First-principles data

HfO2, O migration by the vacancy mechanism, monoclinic, charge +2 by RPA+ on HSE06's orbitals (remark: not checked against measurements) => energy barrier of the shortest elementary jump (2.53 Å) 0.87 eV